According to PBEsol (partly with r2SCAN force constants) + T-matrix and Boltzmann transport, a manganese dopant on a carbon site in beta-SiC (charge +1, 2 unpaired electrons, Mn relaxed off the site, like an interstitial beside a vacancy, no free-carrier scattering, 1e20 defects/cm³) (remark: the same calculation in r2SCAN missed its lab check on dopants that give free carriers; the defect's scattering is probably a little low; leaves out scattering by the defect's spin or reorientation; may not be converged in the phonon mesh; from a small supercell, whose images affect the defect strongly) has a loss of lattice thermal conductivity (LTC) at 300 K of 66 % and an added lattice thermal resistivity Δ(1/κL) at 300 K of 4.0 m K/kW. At the PBEsol (partly with r2SCAN force constants) + T-matrix and Boltzmann transport level, Mo on B's site in cubic BAs (space group F-43m) (charge +1, 2 unpaired electrons, no free-carrier scattering, 1e20 defects/cm³) (remark: the same calculation in r2SCAN missed its lab check on dopants that give free carriers; leaves out scattering by the defect's spin or reorientation; from a small supercell, whose images affect the defect strongly) shows a loss of lattice thermal conductivity (LTC) at 300 K of 91 % and an added lattice thermal resistivity Δ(1/κL) at 300 K of 8.1 m K/kW. At the HSE06 (partly with r2SCAN force constants) + T-matrix and Boltzmann transport level, a sulfur dopant on a nitrogen site (S_N) in wurtzite gallium nitride (charge state +1, free-carrier scattering neglected, defect concentration 1 × 10²⁰ cm⁻³, directionally averaged) (remark: the same calculation in r2SCAN missed its lab check on dopants that give free carriers; the defect's scattering is probably a little low) shows a loss of lattice thermal conductivity (LTC) at 300 K of 32 % and an added lattice thermal resistivity Δ(1/κL) at 300 K of 2.0 m K/kW. At the HSE06 (partly with r2SCAN force constants) + T-matrix and Boltzmann transport level, a magnesium dopant on an indium site (Mg_In) in cubic indium oxide (In site with C2 symmetry, charge state -1, free-carrier scattering neglected, defect concentration 1 × 10²⁰ cm⁻³) (remark: the same calculation in r2SCAN missed its lab check on dopants that give free carriers; the defect's scattering is probably a little low) shows a loss of lattice thermal conductivity (LTC) at 300 K of 4.6 % and an added lattice thermal resistivity Δ(1/κL) at 300 K of 3.8 m K/kW. According to PBEsol (partly with r2SCAN force constants) + T-matrix and Boltzmann transport, C on O's site in beta-Ga2O3 (space group C2/m) (threefold (two tetrahedral Ga neighbors) O site, neutral, C relaxed off the site, 1e20 defects/cm³, averaged over directions) (remark: the same calculation in r2SCAN missed its lab check; probably a little high, from the phonon mesh) has a loss of lattice thermal conductivity (LTC) at 300 K of 11 % and an added lattice thermal resistivity Δ(1/κL) at 300 K of 7.6 m K/kW. At the HSE06 (partly with r2SCAN force constants) + T-matrix and Boltzmann transport level, aluminum at a substitutional site (Al_C) in cubic diamond (carbon) (q = +1, S = 2/2, without phonon–carrier scattering, n_def = 1×10²⁰ cm⁻³) (remark: the same calculation in r2SCAN missed its lab check on dopants that give free carriers; leaves out scattering by the defect's spin or reorientation; rough, as its spin state depends on the k-points) shows a loss of lattice thermal conductivity (LTC) at 300 K of 73 % and an added lattice thermal resistivity Δ(1/κL) at 300 K of 1.0 m K/kW. According to r2SCAN + T-matrix and Boltzmann transport, C on Sn's site in rutile SnO2 (space group P42/mnm) (neutral, C relaxed off the site, like an interstitial beside a vacancy, 1e20 defects/cm³, averaged over directions) (remark: this method missed its lab check) has a loss of lattice thermal conductivity (LTC) at 300 K of 49 % and an added lattice thermal resistivity Δ(1/κL) at 300 K of 21 m K/kW. At the PBEsol (partly with r2SCAN force constants) + T-matrix and Boltzmann transport level, interstitial O in β-Si3N4 (space group P63/m) (neutral, 1e20 defects/cm³, averaged over directions) (remark: the same calculation in r2SCAN missed its lab check; this method makes the pure crystal's conductivity far too high; a defect's relative effect may be much too large) shows a loss of lattice thermal conductivity (LTC) at 300 K of 34 %. At the r2SCAN + T-matrix and Boltzmann transport level, a zinc interstitial (Znᵢ) in wurtzite aluminum nitride (charge state +2, free-carrier scattering neglected, defect concentration 1 × 10²⁰ cm⁻³, directionally averaged) (remark: this method missed its lab check on dopants that give free carriers; the defect's scattering is probably a little low) shows a loss of lattice thermal conductivity (LTC) at 300 K of 65 % and an added lattice thermal resistivity Δ(1/κL) at 300 K of 5.3 m K/kW. At the PBEsol (partly with r2SCAN force constants) + T-matrix and Boltzmann transport level, a vanadium dopant on a zinc site in rhombohedral indium gallium zinc oxide (space group R3m, No. 160) (ordered host, defect charge +3, defect density 1E20/cm³, carrier scattering of phonons omitted, direction-averaged) (remark: the same calculation in r2SCAN missed its lab check on dopants that give free carriers; the defect's scattering is probably a little low; the real, disordered material conducts heat much less well; probably a little high, from the phonon mesh) shows a loss of lattice thermal conductivity (LTC) at 300 K of 28 % and an added lattice thermal resistivity Δ(1/κL) at 300 K of 16 m K/kW. According to PBEsol (partly with r2SCAN force constants) + T-matrix and Boltzmann transport, a chromium interstitial (Crᵢ) in diamond cubic silicon (q = +1, S = 5/2, without phonon–carrier scattering, n_def = 1×10²⁰ cm⁻³) (remark: the same calculation in r2SCAN missed its lab check on dopants that give free carriers; leaves out scattering by the defect's spin or reorientation) has a loss of lattice thermal conductivity (LTC) at 300 K of 43 % and an added lattice thermal resistivity Δ(1/κL) at 300 K of 5.7 m K/kW. At the PBEsol (partly with r2SCAN force constants) + T-matrix and Boltzmann transport level, a manganese dopant on a magnesium site (Mn_Mg) in rock-salt magnesium oxide (1×10^20 uncharged defects per cm³, each with 5 unpaired electrons) (remark: the same calculation in r2SCAN missed its lab check; leaves out scattering by the defect's spin or reorientation) shows a loss of lattice thermal conductivity (LTC) at 300 K of 15 % and an added lattice thermal resistivity Δ(1/κL) at 300 K of 3.2 m K/kW. According to PBEsol (partly with r2SCAN force constants) + T-matrix and Boltzmann transport, phosphorus at a substitutional site (P_Ge) in diamond-cubic germanium (q = +1, defect density 1×10²⁰ cm⁻³, without phonon-carrier scattering) (remark: the same calculation in r2SCAN missed its lab check on dopants that give free carriers; the host's gap nearly or wholly closes in this functional) has a loss of lattice thermal conductivity (LTC) at 300 K of 11 % and an added lattice thermal resistivity Δ(1/κL) at 300 K of 2.5 m K/kW. At the r2SCAN + T-matrix and Boltzmann transport level, Be on B's site in BN (space group F-43m) (charge -1, no free-carrier scattering, 1e20 defects/cm³) (remark: this method missed its lab check on dopants that give free carriers; the defect's scattering is probably a little low) shows a loss of lattice thermal conductivity (LTC) at 300 K of 14 % and an added lattice thermal resistivity Δ(1/κL) at 300 K of 0.19 m K/kW. According to r2SCAN + T-matrix and Boltzmann transport, a gadolinium dopant on an aluminum site (Gd_Al) in α-alumina (charge state 0, defect concentration 1×10²⁰ cm⁻³, orientational average) (remark: this method missed its lab check; may not be converged in the phonon mesh) has a loss of lattice thermal conductivity (LTC) at 300 K of 36 % and an added lattice thermal resistivity Δ(1/κL) at 300 K of 14 m K/kW. At the PBEsol (partly with r2SCAN force constants) + T-matrix and Boltzmann transport level, a beryllium dopant on a hafnium site (Be_Hf) in monoclinic hafnium oxide (space group P2₁/c, No. 14) (q = -2, Be relaxed into a vacancy–Be_i-like complex, phonon–electron scattering omitted, n_def = 1 × 10^20 cm^-3, directional avg.) (remark: the same calculation in r2SCAN missed its lab check on dopants that give free carriers; the defect's scattering is probably a little low; the host's anharmonic force constants fit less well than usual) shows a loss of lattice thermal conductivity (LTC) at 300 K of 25 % and an added lattice thermal resistivity Δ(1/κL) at 300 K of 26 m K/kW. According to r2SCAN + T-matrix and Boltzmann transport, Sb on In's site in zinc-blende InP (space group F-43m) (charge +2, no free-carrier scattering, 1e20 defects/cm³) (remark: this method missed its lab check on dopants that give free carriers; the defect's scattering is probably a little low) has a loss of lattice thermal conductivity (LTC) at 300 K of 37 % and an added lattice thermal resistivity Δ(1/κL) at 300 K of 9.1 m K/kW. At the PBEsol (partly with r2SCAN force constants) + T-matrix and Boltzmann transport level, a tantalum dopant on a boron site (Ta_B) in zinc-blende boron phosphide (space group F4̄3m, No. 216) (1×10^20 uncharged defects per cm³, each with 2 unpaired electrons) (remark: the same calculation in r2SCAN missed its lab check; leaves out scattering by the defect's spin or reorientation; from a small supercell, whose images affect the defect strongly) shows a loss of lattice thermal conductivity (LTC) at 300 K of 79 % and an added lattice thermal resistivity Δ(1/κL) at 300 K of 7.7 m K/kW. At the PBEsol (partly with r2SCAN force constants) + T-matrix and Boltzmann transport level, Zn on Zr's site in monoclinic ZrO2 (space group P21/c) (charge -2, no free-carrier scattering, 1e20 defects/cm³, averaged over directions) (remark: the same calculation in r2SCAN missed its lab check on dopants that give free carriers; the defect's scattering is probably a little low; the host's anharmonic force constants fit less well than usual) shows a loss of lattice thermal conductivity (LTC) at 300 K of 22 % and an added lattice thermal resistivity Δ(1/κL) at 300 K of 26 m K/kW. At the r2SCAN + T-matrix and Boltzmann transport level, a nitrogen dopant on a germanium site (N_Ge) in zinc-blende GeSi (ordered structural model, 1×10²⁰ neutral defects per cm³, each with 1 unpaired electron, nitrogen displaced from the site on relaxation) (remark: this method missed its lab check; leaves out scattering by the defect's spin or reorientation; the real, disordered material conducts heat much less well) shows a loss of lattice thermal conductivity (LTC) at 300 K of 63 % and an added lattice thermal resistivity Δ(1/κL) at 300 K of 14 m K/kW. According to HSE06 (partly with r2SCAN force constants) + T-matrix and Boltzmann transport, a zinc dopant on a beryllium site (Zn_Be) in wurtzite beryllium oxide (space group P6₃mc, No. 186) (charge state -2, free-carrier scattering neglected, defect concentration 1 × 10²⁰ cm⁻³, directionally averaged) (remark: the same calculation in r2SCAN missed its lab check on dopants that give free carriers; the defect's scattering is probably a little low) has a loss of lattice thermal conductivity (LTC) at 300 K of 71 % and an added lattice thermal resistivity Δ(1/κL) at 300 K of 6.4 m K/kW. At the PBEsol (partly with r2SCAN force constants) + T-matrix and Boltzmann transport level, a tin dopant on a zinc site (Sn_Zn) in wurtzite zinc oxide (space group P6₃mc, No. 186) (charge state +2, free-carrier scattering neglected, defect concentration 1 × 10²⁰ cm⁻³, directionally averaged) (remark: the same calculation in r2SCAN missed its lab check on dopants that give free carriers; the defect's scattering is probably a little low; the change in the bonds probably reaches beyond the atoms calculated) shows a loss of lattice thermal conductivity (LTC) at 300 K of 31 % and an added lattice thermal resistivity Δ(1/κL) at 300 K of 9.5 m K/kW. At the r2SCAN + T-matrix and Boltzmann transport level, a tin dopant on an aluminum site (Sn_Al) in zinc-blende aluminum phosphide (q = +1, defect density 1×10²⁰ cm⁻³, without phonon-carrier scattering) (remark: this method missed its lab check on dopants that give free carriers; the defect's scattering is probably a little low) shows a loss of lattice thermal conductivity (LTC) at 300 K of 56 % and an added lattice thermal resistivity Δ(1/κL) at 300 K of 12 m K/kW. At the r2SCAN + T-matrix and Boltzmann transport level, Si on Ga's site in zinc-blende GaP (space group F-43m) (charge +1, no free-carrier scattering, 1e20 defects/cm³) (remark: this method missed its lab check on dopants that give free carriers; the defect's scattering is probably a little low) shows a loss of lattice thermal conductivity (LTC) at 300 K of 30 % and an added lattice thermal resistivity Δ(1/κL) at 300 K of 4.2 m K/kW. According to r2SCAN + T-matrix and Boltzmann transport, an antimony dopant on a germanium site (Sb_Ge) in rutile germanium dioxide (space group P4₂/mnm, No. 136) (charge state +1, free-carrier scattering neglected, defect concentration 1 × 10²⁰ cm⁻³, directionally averaged) (remark: this method missed its lab check on dopants that give free carriers; the defect's scattering is probably a little low) has a loss of lattice thermal conductivity (LTC) at 300 K of 9.4 % and an added lattice thermal resistivity Δ(1/κL) at 300 K of 1.9 m K/kW.